First-principles data

formula; case; functional; remark; result
a-InGaZnO (In:Ga:Zn = 10:1:1); "In atom (bonded to 6 O; 3.51 Å from the defect) at an O vacancy holding two H (charge 0; as two H on metals; the missing O was bonded to 2 Ga and 1 Zn; nearest metals Ga at 1.6 Å, Ga at 2.1 Å, Zn at 2.1 Å, Ga at 3.2 Å and In at 3.5 Å)"; r2SCAN; "such values missed their lab check, which had only other elements; a learned potential made the glass; includes a lasting rearrangement of the glass"; "¹¹⁵In NQCC (C_Q) 211 MHz; EFG asymmetry parameter η 0.63"
amorphous indium zinc oxide with an atomic In:Zn ratio of 2:1; "In atom (bonded to 6 O; 3.98 Å from the defect) at two interstitial H from a split H2 (charge 0; as one H on metal and a hydroxyl; the metals nearest to either H are Zn at 1.8 Å, In at 2.0 Å, Zn at 2.5 Å, In at 2.6 Å and In at 2.6 Å)"; r2SCAN; "such values missed their lab check, which had only other elements; a learned potential made the glass; the sign means little, as η is near 1"; "¹¹⁵In NQCC (C_Q) -156 MHz; EFG asymmetry parameter η 0.97"
amorphous indium gallium oxide with an atomic In:Ga ratio of 1:1; "In atom (neighbours O at 2.01, 2.07, 2.13, 2.15 and 2.30 Å; nearest metal Ga at 3.03 Å; 2.38 Å from the defect) at an O vacancy (charge +2; the missing O was bonded to 3 In and 1 Ga; nearest metals In at 2.4 Å, In at 2.5 Å, Ga at 2.7 Å, In at 2.7 Å and Ga at 3.2 Å)"; LAK on r²SCAN geometries; "such values missed their lab check, which had only other elements; a learned potential made the glass; the structure isn't a minimum in HSE06"; "¹¹⁵In NQCC (C_Q) -311 MHz; EFG asymmetry parameter η 0.85"
a-InGaZnO (In:Ga:Zn = 1:1:2); "In atom (bonded to 5 O; 2.83 Å from the defect) at interstitial H (charge -1; as a hydroxyl; nearest metals Zn at 2.4 Å, Zn at 2.5 Å, Zn at 2.6 Å, Zn at 2.7 Å and In at 2.8 Å)"; r2SCAN; "such values missed their lab check, which had only other elements; a learned potential made the glass; it may ionize in a larger cell; metals trap two of the electrons, and in HSE06 such forms are almost never as stable as charge +1"; "¹¹⁵In NQCC (C_Q) -180 MHz; EFG asymmetry parameter η 0.43"
a-InGaZnO (In:Ga:Zn = 2:1:2); "In atom (neighbours O at 2.09, 2.10, 2.14, 2.16 and 2.18 Å; nearest metal Zn at 2.96 Å; 2.33 Å from the defect) at an O vacancy (charge +2; the missing O was bonded to 3 In; nearest metals In at 2.3 Å, In at 2.4 Å, In at 2.5 Å, Zn at 3.2 Å and In at 3.4 Å)"; r2SCAN; "such values missed their lab check, which had only other elements; a learned potential made the glass; includes a lasting rearrangement of the glass; the sign means little, as η is near 1"; "¹¹⁵In NQCC (C_Q) 262 MHz; EFG asymmetry parameter η 0.90"
amorphous indium gallium oxide with an atomic In:Ga ratio of 3:1; "In atom (bonded to 5 O; to 6 O without the defect; 2.68 Å from the defect) at an O vacancy (charge 0; the missing O was bonded to 3 In and 1 Ga; nearest metals Ga at 1.6 Å, In at 2.0 Å, In at 2.3 Å, In at 2.7 Å and Ga at 3.4 Å)"; HSE06 on r²SCAN geometries; "such values missed their lab check, which had only other elements; a learned potential made the glass; it may ionize in a larger cell"; ¹¹⁵In NQCC (C_Q) -205 MHz
a-InGaZnO (In:Ga:Zn = 2:1:3); In atom (bonded to 5 O at 2.04 to 2.26 Å), pristine, quenched model 5; r2SCAN; "such values missed their lab check, which had only other elements; a learned potential made the glass"; "¹¹⁵In NQCC (C_Q) 272 MHz; EFG asymmetry parameter η 0.74"
amorphous indium gallium oxide with an atomic In:Ga ratio of 2:1; "In atom (with a share of the trapped electrons; neighbours O at 2.12, 2.19, 2.20 and 2.27 Å; nearest metal In at 2.77 Å; 3.79 Å from the defect) at interstitial H (charge -1; as a hydroxyl; nearest metals In at 2.4 Å, In at 2.5 Å, In at 2.5 Å, In at 2.6 Å and Ga at 3.0 Å)"; HSE06 on r²SCAN geometries; "such values missed their lab check, which had only other elements; a learned potential made the glass; metals trap two of the electrons, and in HSE06 such forms are almost never as stable as charge +1; includes a lasting rearrangement of the glass"; "¹¹⁵In NQCC (C_Q) -213 MHz; EFG asymmetry parameter η 0.13"
amorphous In2O3; "In atom (bonded to 5 O; 2.74 Å from the defect) at interstitial H (charge -1; as a hydroxyl; nearest metals In at 2.3 Å, In at 2.7 Å, In at 2.7 Å, In at 2.8 Å and In at 3.1 Å)"; HSE06 on r²SCAN geometries; "such values missed their lab check, which had only other elements; a learned potential made the glass; it may ionize in a larger cell; metals trap two of the electrons, and in HSE06 such forms are almost never as stable as charge +1; includes a lasting rearrangement of the glass"; ¹¹⁵In NQCC (C_Q) 183 MHz
a-InGaZnO (In:Ga:Zn = 4:1:1); "In atom (bonded to 6 O; 3.10 Å from the defect) at an O vacancy holding two H (charge +2; as one H on metal and a hydroxyl; the missing O was bonded to 3 In; nearest metals In at 2.1 Å, In at 2.1 Å, In at 2.2 Å, In at 3.0 Å and In at 3.5 Å)"; r2SCAN; "such values missed their lab check, which had only other elements; a learned potential made the glass; the structure isn't a minimum in HSE06"; "¹¹⁵In NQCC (C_Q) 113 MHz; EFG asymmetry parameter η 0.58"
a-InGaZnO (In:Ga:Zn = 2:3:1); In atom (bonded to 5 O at 2.07 to 2.34 Å), pristine, quenched model 8; HSE06 on r²SCAN geometries; "such values missed their lab check, which had only other elements; a learned potential made the glass"; ¹¹⁵In NQCC (C_Q) 316 MHz
amorphous indium zinc oxide with an atomic In:Zn ratio of 5:1; "In atom (bonded to 5 O; 3.90 Å from the defect) at an O vacancy (charge +2; the missing O was bonded to 2 In and 1 Zn; nearest metals Zn at 2.1 Å, In at 2.5 Å, In at 2.5 Å, Zn at 2.6 Å and In at 3.4 Å)"; r2SCAN; "such values missed their lab check, which had only other elements; a learned potential made the glass"; "¹¹⁵In NQCC (C_Q) 248 MHz; EFG asymmetry parameter η 0.74"
amorphous In-Ga-Zn oxide (In:Ga:Zn = 5:1:6); In atom (bonded to 5 O at 2.05 to 2.39 Å), defect-free, quenched sample 6; HSE06 on r²SCAN geometries; "such values missed their lab check, which had only other elements; a learned potential made the glass"; ¹¹⁵In NQCC (C_Q) -127 MHz
a-InGaZnO (In:Ga:Zn = 3:2:1); "In atom (bonded to 5 O; 3.84 Å from the defect) at an O vacancy holding one H (charge +1; as H on metal; the missing O was bonded to 1 In, 2 Ga and 1 Zn; nearest metals Ga at 1.8 Å, In at 2.0 Å, Ga at 2.6 Å, Zn at 3.1 Å and Ga at 3.2 Å)"; r2SCAN; "such values missed their lab check, which had only other elements; a learned potential made the glass"; "¹¹⁵In NQCC (C_Q) -228 MHz; EFG asymmetry parameter η 0.61"
amorphous In-Ga-Zn oxide (In:Ga:Zn = 5:1:3); "In atom (bonded to 5 O; to 6 O without the defect; 2.46 Å from the defect) at an O vacancy (charge +2; the missing O was bonded to 2 In and 2 Zn; nearest metals In at 2.3 Å, In at 2.5 Å, Zn at 2.5 Å, Zn at 2.7 Å and Zn at 2.8 Å)"; LAK on r²SCAN geometries; "such values missed their lab check, which had only other elements; a learned potential made the glass; includes a lasting rearrangement of the glass"; ¹¹⁵In NQCC (C_Q) -259 MHz
amorphous indium gallium oxide with an atomic In:Ga ratio of 1:2; "In atom (bonded to 6 O; 2.45 Å from the defect) at an O vacancy holding two H (charge +2; as one H on metal and a hydroxyl; the missing O was bonded to 2 In and 1 Ga; nearest metals Ga at 1.9 Å, In at 2.7 Å, Ga at 3.0 Å, Ga at 3.2 Å and In at 3.4 Å)"; r2SCAN; "such values missed their lab check, which had only other elements; a learned potential made the glass"; "¹¹⁵In NQCC (C_Q) -132 MHz; EFG asymmetry parameter η 0.69"
amorphous indium zinc oxide with an atomic In:Zn ratio of 1:1; In atom (bonded to 5 O at 2.10 to 2.30 Å), pristine, quenched model 7; HSE06 on r²SCAN geometries; "such values missed their lab check, which had only other elements; a learned potential made the glass; the sign means little, as η is near 1"; ¹¹⁵In NQCC (C_Q) 188 MHz
amorphous indium zinc oxide with an atomic In:Zn ratio of 1:3; In atom (bonded to 6 O at 2.10 to 2.52 Å), pristine, quenched model 5; HSE06 on r²SCAN geometries; "such values missed their lab check, which had only other elements; a learned potential made the glass"; ¹¹⁵In NQCC (C_Q) 122 MHz